gaseous [La(NHtBu)3]2 by PBE0-D3(BJ) -> r_min(La–N), centre to ligand 2.286 Å, upper end of the range of central La to ligand N distances 2.555 Å, intrinsic atomic orbital charge on the central La 1.08 e, atoms-in-molecules (AIM) charge of the central La atom 2.04 e, internuclear distance between the central atoms 3.859 Å